Calculated properties

With r2SCAN, we obtain for Ta1 Zn1 (Cmme, orthorhombic) a hyperbolic bandwidth of 0.00 eV and an average interband contribution to Im(ε) in the 800–2500 nm range of 41. Calculations on As1 K1 S3 (P2$_1$, monoclinic) with r2SCAN+rVV10 yield a mean atomic volume of 26.0 Å³ per atom. Calculations on S1 Se2 Y4 Zn1 (P2/m, monoclinic) with r2SCAN yield an Im ε$_{inter}$ at ħω = 0.5 eV of 43, an Im ε$_{inter}$ at ħω = 0.75 eV of 25, an Im ε$_{inter}$ at ħω = 1 eV of 23, an Im ε$_{inter}$ at ħω = 1.25 eV of 18, an Im ε$_{inter}$ at ħω = 1.5 eV of 15 and an Im ε$_{inter}$ at ħω = 2 eV of 8.3. Calculations on CsTlMoBr6 (P-31c) with r2SCAN+U+rVV10 yield a magnetic moment of 0.22 μ_B/atom.